- the gas-phase reaction HfBr(OMe)3 → Hf(OMe)3 + Br: CCSD(T)//PBE0-D3(BJ) (remark: not checked against measurements) bond dissociation enthalpy at 298 K 455.9 kJ/mol
- the gas-phase reaction SiEtF3 → SiEtF2 + F: ωB97M(2)//PBE0-D3(BJ) bond dissociation enthalpy at 298 K 680.3 kJ/mol
- the gas-phase reaction InCl(OiPr)2 → InCl(OiPr) + OiPr: ωB97M-V//PBE0-D3(BJ) (remark: not checked against measurements) bond dissociation enthalpy at 298 K 296.4 kJ/mol, Gibbs energy of reaction at 298 K and 1 bar 238 kJ/mol, Gibbs energy of reaction at 500 K and 1 bar 196 kJ/mol, Gibbs energy of reaction at 700 K and 1 bar 154 kJ/mol
- gas-phase reaction HfCl2(OiPr)2 → HfCl(OiPr)2 + Cl: ωB97M(2)//PBE0-D3(BJ) (remark: not checked against measurements) bond dissociation enthalpy at 298 K 516.3 kJ/mol
- the gas-phase reaction TaCl4(iPr-amd) → TaCl4 + iPr-amd, iPr-amd: N,N'-diisopropylacetamidinato: PBE0-D3(BJ) (remark: not checked against measurements) bond dissociation enthalpy at 298 K 381.9 kJ/mol, reaction entropy at 298 K and 1 bar 224 J/(mol K)
- gas-phase reaction LaBr2 → LaBr + Br: PBE0-D3(BJ) (remark: not checked against measurements; a ground state's spin is unsure) bond dissociation enthalpy at 298 K 445.7 kJ/mol, reaction entropy at 298 K and 1 bar 105 J/(mol K)
- gas-phase reaction HfBr → Hf + Br: PBE0-D3(BJ) (remark: not checked against measurements; spin-orbit coupling is treated only roughly) bond dissociation enthalpy at 298 K 395.1 kJ/mol, reaction entropy at 298 K and 1 bar 93 J/(mol K)
- gas-phase reaction BiMe2(NHMe) → BiMe2 + NHMe: ωB97M(2)//PBE0-D3(BJ) (remark: not checked against measurements) bond dissociation enthalpy at 298 K 210.9 kJ/mol
- gas-phase reaction Mo(OtBu)4 → Mo(OtBu)3 + OtBu: ωB97M(2)//PBE0-D3(BJ) (remark: not checked against measurements; a ground state's spin is unsure) bond dissociation enthalpy at 298 K 345.5 kJ/mol
- gas-phase reaction HfCl4(PH3) → HfCl4 + PH3: r²SCAN-D4//PBE0-D3(BJ) (remark: not checked against measurements) bond dissociation enthalpy at 298 K 38.9 kJ/mol
- gas-phase reaction AlH3(SMe2) → AlH3 + Me2S: PBE0-D3(BJ) (remark: this method missed its lab check) bond dissociation enthalpy at 298 K 97.1 kJ/mol, reaction entropy at 298 K and 1 bar 133 J/(mol K)
- gas-phase reaction RuO4 → RuO3 + O: ωB97M-V//PBE0-D3(BJ) (remark: not checked against measurements; unsure, as CCSD(T) disagrees) bond dissociation enthalpy at 298 K 323.3 kJ/mol, Gibbs energy of reaction at 298 K and 1 bar 275 kJ/mol, Gibbs energy of reaction at 500 K and 1 bar 242 kJ/mol, Gibbs energy of reaction at 700 K and 1 bar 210 kJ/mol
- gas-phase reaction Ag(hfac)(NCMe) → Ag(hfac) + MeCN, NCMe: acetonitrile, hfac: hexafluoroacetylacetonato: r²SCAN-D4//PBE0-D3(BJ) (remark: not checked against measurements) bond dissociation enthalpy at 298 K 111.6 kJ/mol
- gas-phase reaction TaCl4(NH2) → TaCl3(NH2) + Cl: CCSD(T)//PBE0-D3(BJ) bond dissociation enthalpy at 298 K 379.3 kJ/mol
- gas-phase reaction As(SMe)3 → As(SMe)2 + SMe: PBE0-D3(BJ) (remark: not checked against measurements) bond dissociation enthalpy at 298 K 237.4 kJ/mol, reaction entropy at 298 K and 1 bar 176 J/(mol K)
- gas-phase reaction Ni(CO)3(SMe2) → Ni(CO)2(SMe2) + CO: r²SCAN-D4//PBE0-D3(BJ) (remark: this method missed its lab check) bond dissociation enthalpy at 298 K 135.3 kJ/mol
- gas-phase reaction InH2(OEt) → InH2 + OEt: r²SCAN-D4//PBE0-D3(BJ) (remark: not checked against measurements) bond dissociation enthalpy at 298 K 305.7 kJ/mol
- the gas-phase reaction WCl4(NH2)2 → WCl4(NH2) + NH2: ωB97M(2)//PBE0-D3(BJ) (remark: not checked against measurements) bond dissociation enthalpy at 298 K 220.1 kJ/mol
- gas-phase reaction Ti(SMe)4 → Ti(SMe)3 + SMe: ωB97M(2)//PBE0-D3(BJ) (remark: not checked against measurements) bond dissociation enthalpy at 298 K 305.2 kJ/mol
- gas-phase reaction AlF3(NMe3) → AlF3 + NMe3: PBE0-D3(BJ) (remark: this method missed its lab check) bond dissociation enthalpy at 298 K 187.9 kJ/mol, reaction entropy at 298 K and 1 bar 165 J/(mol K)
- gas-phase reaction BiH2(NiPr2) → BiH2 + NiPr2: PBE0-D3(BJ) (remark: not checked against measurements) bond dissociation enthalpy at 298 K 146.9 kJ/mol, reaction entropy at 298 K and 1 bar 177 J/(mol K)
- the gas-phase reaction Sn(triaz)2 → Sn(triaz) + triaz, triaz: 1,3-diisopropyltriazenido: ωB97M-V//PBE0-D3(BJ) (remark: not checked against measurements) bond dissociation enthalpy at 298 K 297.5 kJ/mol, Gibbs energy of reaction at 298 K and 1 bar 229 kJ/mol, Gibbs energy of reaction at 500 K and 1 bar 180 kJ/mol, Gibbs energy of reaction at 700 K and 1 bar 131 kJ/mol
- gas-phase reaction AsBr → As + Br: PBE0-D3(BJ) bond dissociation enthalpy at 298 K 265.1 kJ/mol, reaction entropy at 298 K and 1 bar 90 J/(mol K)
- gas-phase reaction MoCl3(OiPr)2 → MoCl3(OiPr) + OiPr: CCSD(T)//PBE0-D3(BJ) (remark: not checked against measurements) bond dissociation enthalpy at 298 K 283.8 kJ/mol